Calculated properties

With r²SCAN, we obtain for a neutral Al-on-Ti antisite in TiMoAuAl in Pmmm (32-atom cell) an avg. 1NN radial relaxation around the defect (+ outward, − inward) of -0.005 Å and a max. displacement of host atoms of 0.039 Å. With r²SCAN, we obtain for a neutral Sn vacancy in Nb5MoSn2 in P-4m2, tetragonal (32-atom cell) an avg. 1NN radial relaxation around the defect (+ outward, − inward) of -0.037 Å and a max. displacement of host atoms of 0.114 Å. Calculations on neutral Zn on the Be site (site 1 of 3) in Be3CdZn3S7 in R3m, rhombohedral (42-atom cell) with r²SCAN yield an avg. 1NN radial relaxation around the defect (+ outward, − inward) of 0.159 Å and a max. displacement of host atoms of 0.167 Å. With r²SCAN, we obtain for a neutral Cu vacancy in BaCu2In in R-3m, rhombohedral (32-atom cell) an avg. 1NN radial relaxation around the defect (+ outward, − inward) of 0.013 Å and a max. displacement of host atoms of 0.176 Å. Calculations on a neutral Ag vacancy (13-fold site) in MgLa3Ag4 in P4/mmm, tetragonal (32-atom cell) with r²SCAN yield an avg. 1NN radial relaxation around the defect (+ outward, − inward) of 0.016 Å and a max. displacement of host atoms of 0.164 Å. Calculations on a neutral Bi vacancy in K2NaBi in P63/mmc (32-atom cell) with r²SCAN yield an avg. 1NN radial relaxation around the defect (+ outward, − inward) of 0.081 Å and a max. displacement of host atoms of 0.152 Å. Calculations on a neutral Cl vacancy (1-fold site) in K2NbCl6 in P4/mnc, tetragonal (36-atom cell) with r²SCAN yield an avg. 1NN radial relaxation around the defect (+ outward, − inward) of 0.069 Å and a max. displacement of host atoms of 2.655 Å. With r²SCAN, we obtain for a neutral Pd vacancy in TaRuPtPd in Pmmm, orthorhombic (32-atom cell) an avg. 1NN radial relaxation around the defect (+ outward, − inward) of -0.059 Å and a max. displacement of host atoms of 0.101 Å. Calculations on a neutral Ni vacancy (site 1 of 3) in MnFe2CoNi8 in P4/mmm, tetragonal (48-atom cell) with r²SCAN yield an avg. 1NN radial relaxation around the defect (+ outward, − inward) of -0.029 Å and a max. displacement of host atoms of 0.077 Å. With r²SCAN, we obtain for a neutral Ru vacancy in RuRhTe4 in P2_1/c, monoclinic (24-atom cell) an avg. 1NN radial relaxation around the defect (+ outward, − inward) of 0.017 Å and a max. displacement of host atoms of 0.073 Å. Calculations on neutral Se on the Ag site in YAgSn2Se4 in P2/m, monoclinic (32-atom cell) with r²SCAN yield an avg. 1NN radial relaxation around the defect (+ outward, − inward) of 0.276 Å and a max. displacement of host atoms of 0.817 Å. Calculations on a neutral Cd vacancy (site 2 of 5) in Cd5ZnS6 in Pm (24-atom cell) with r²SCAN yield an avg. 1NN radial relaxation around the defect (+ outward, − inward) of -0.047 Å and a max. displacement of host atoms of 0.099 Å. With r²SCAN, we obtain for a neutral In vacancy in RaIn2P2 in P6_3/mmc, hexagonal (30-atom cell) an avg. 1NN radial relaxation around the defect (+ outward, − inward) of 0.079 Å and a max. displacement of host atoms of 0.241 Å. Calculations on a neutral Ta vacancy (next to 10 Ir and 2 Ta) in Ta3Ir5 in Cmmm, orthorhombic (32-atom cell) with r²SCAN yield an avg. 1NN radial relaxation around the defect (+ outward, − inward) of -0.025 Å and a max. displacement of host atoms of 0.226 Å. Calculations on a neutral La-on-Au antisite in LaAuIn5 in P4/mmm (28-atom cell) with r²SCAN yield an avg. 1NN radial relaxation around the defect (+ outward, − inward) of 0.157 Å and a max. displacement of host atoms of 0.157 Å. With r²SCAN, we obtain for a neutral Ga-on-Ti antisite (next to 10 Ga and 2 Ti) in Ti3Ga5 in Pmmm (32-atom cell) an avg. 1NN radial relaxation around the defect (+ outward, − inward) of 0.000 Å and a max. displacement of host atoms of 0.100 Å. With r²SCAN, we obtain for a neutral La vacancy in La2Pt4AlGe3 in P-4m2, tetragonal (30-atom cell) an avg. 1NN radial relaxation around the defect (+ outward, − inward) of -0.023 Å and a max. displacement of host atoms of 0.114 Å. Calculations on neutral Au on the Sb site in RbKAuSb in Ama2, orthorhombic (32-atom cell) with r²SCAN yield an avg. 1NN radial relaxation around the defect (+ outward, − inward) of -0.048 Å and a max. displacement of host atoms of 0.788 Å. Calculations on neutral Rh on the Mg site in CaMg2Rh in Cmcm, orthorhombic (32-atom cell) with r²SCAN yield an avg. 1NN radial relaxation around the defect (+ outward, − inward) of -0.065 Å and a max. displacement of host atoms of 0.143 Å. Calculations on a neutral Hf vacancy in ordered Hf0.25Zr0.75Sb0.5P0.5 in P3m1, trigonal (32-atom cell) with r²SCAN yield an avg. 1NN radial relaxation around the defect (+ outward, − inward) of -0.022 Å and a max. displacement of host atoms of 0.060 Å. With r²SCAN, we obtain for a neutral Sr vacancy in SrZnBiH in P3m1, trigonal (36-atom cell) an avg. 1NN radial relaxation around the defect (+ outward, − inward) of 0.210 Å and a max. displacement of host atoms of 0.223 Å. Calculations on a neutral Hf vacancy in Hf2IrAl3 in R-3m, rhombohedral (24-atom cell) with r²SCAN yield an avg. 1NN radial relaxation around the defect (+ outward, − inward) of 0.003 Å and a max. displacement of host atoms of 0.129 Å. Calculations on neutral Au on the Cu site (site 2 of 2) in MnAu12Cu3 in P4/mmm, tetragonal (32-atom cell) with r²SCAN yield an avg. 1NN radial relaxation around the defect (+ outward, − inward) of 0.042 Å and a max. displacement of host atoms of 0.068 Å. Calculations on a neutral Zn vacancy (site 2 of 6) in Mg3Zn8Ga in Cm, monoclinic (36-atom cell) with r²SCAN yield an avg. 1NN radial relaxation around the defect (+ outward, − inward) of -0.127 Å and a max. displacement of host atoms of 0.167 Å.